First-principles data

HSE06 predicts that a 2D sheet of PbGeSe2 has a computed band-gap energy of 1.59 eV. PBEsol gives Sc2TaNbO8 (P2) (remark: doubtful) a hole effective mass (harmonic mean over directions) of 2.671 m0. LDA gives ordered Hf2ZrAl0.25Ga0.75 (Fmm2) a formation energy from the elements of -0.19 eV atom⁻¹. r2SCAN predicts that MnZn (Pm-3m) has a N(E) within ~0.4 eV of EF of 0.538 states/eV per atom, a spin polarization around the Fermi energy of -39.26 % and a largest on-site spin moment of 3.592 Bohr magnetons. In the lab, Mn0.50Zn0.50 (alloy, β1, CsCl type, Pm-3m) shows an ordered moment of 3.4 μB (for Mn, canted, total Mn moment, neutron diffraction). PBEsol predicts that LiRh2As (Fm-3m) has a cell volume per atom of 12.5 Å³/atom. PBE+D3(BJ) gives H(i)^× in ordered WS1.5Se0.5 (P3m1) (supercell size: 24 atoms) a maximum displacement of a host atom from its unrelaxed position of 0.086 Å. r2SCAN predicts that ordered Ba0.5Sr0.5Hf0.5Ti0.5O3 (Pmmm) has an electron effective mass m* of 0.71 m0. PBEsol+D3(BJ) predicts that a sheet of GeAsSe (Pnna) (3 layers) has an electron affinity of 3.80 eV. MACE-MPA-0 (machine-learned potential) gives Ni2CuAg3 (Amm2) a cell volume per atom of 14.7 Å³/atom. PBE gives Pt substituting for Ag in Ag (Fm-3m) (1 in 27) a lattice constant a of 4.135 Å, a mean dopant–neighbour distance over the 12 closest atoms of 2.907 Å and a lattice volume change on a per-atom basis of -0.819 %. PET-MAD-S 1.6 (machine-learned potential) predicts that the (111) surface of PtCu3 (Pm-3m) (8.6 Å film) has a γ_surf of 1.70 J/m^2. vdW-DF-cx predicts that a 2D sheet of 2H-tantalum disulfide (P63/mmc) (1 layer thick) has a formation energy from the elements of -1.21 eV atom⁻¹. GLLB-SC predicts that Zn2TeS (P-4m2) has a computed band-gap energy of 1.84 eV. Measurements on ZnS0.5Te0.5 (alloy) find a band gap of 2.36 eV. PBE+D3(BJ) predicts that Se(Sb)^× (site 3 of 3) in BiSb3Se2Te4 (Cm) (supercell size: 30 atoms) has a mean radial displacement of the defect's first coordination shell (positive outward) of -0.030 Å and a maximum displacement of a host atom from its unrelaxed position of 0.187 Å. PBE predicts that V(Sn)^× in ordered Si0.5Ge0.25Sn0.25 (P3m1) (supercell size: 36 atoms) has a computed gap between the highest occupied and lowest unoccupied levels of 0.000 eV. PBEsol predicts that Zn(i)^× in ScZnAlO4 (R3m) (28-atom host supercell, chemical potentials taken from the elemental phases) has a formation energy of 4.79 eV.